{"formula": "ferroelectric orthorhombic HfO2", "case": "complex of a C-on-O substitution and a Ti-on-Hf substitution, charge -1, spin 1/2, on the O site with 3 Hf at a mean 2.10 Å, about C1 symmetry, nucleus: Ti with 1 C at 1.89 Å and 6 O at 2.07 to 2.38 Å, part of the defect, 1.89 Å from the atom with the most spin", "xc": "PBEsol on HSE06 geometries", "remark": "this charge is never the stable one; the electron may be partly the host's own", "spin density integrated over the atom's Voronoi cell [electrons]": 0.126}
{"formula": "rutile TiO2", "sg": "P42/mnm, no. 136", "case": "Y-on-Ti substitution, charge 0, spin 1/2, about C1 symmetry, nucleus: Y with 6 O at 2.15 to 2.20 Å, part of the defect, 3.52 Å from the atom with the most spin", "xc": "DD-PBE0 on HSE06 geometries", "spin density integrated over the atom's Voronoi cell [electrons]": 0.000}